Cd2OTe (I-42d), (001)-plane biaxial strain: +3%; DFT-HSE06; calculated band-gap energy: 0.43 eV
Cu2LaMg (Fm-3m), (111)-plane biaxial strain: +2.4%; optB88-vdW; calculated band-gap energy: 0.00 eV